Computed values

* low-density amorphous InGaZnO4 (5.53 g/cm³), O atom (bonded to 2 Ga and 1 Zn; 2.49 Å from the defect) at interstitial H (charge -1; as H on metal; nearest metals Ga at 1.5 Å, Ga at 2.5 Å, Zn at 2.8 Å, Ga at 3.3 Å and Ga at 3.4 Å): DFT-r2SCAN (remark: such values missed their lab check; a learned potential made the glass; usually not the lowest form at this charge; includes a lasting rearrangement of the glass) C_Q(¹⁷O) 4.95 MHz, asymmetry parameter of the nuclear quadrupole interaction 0.76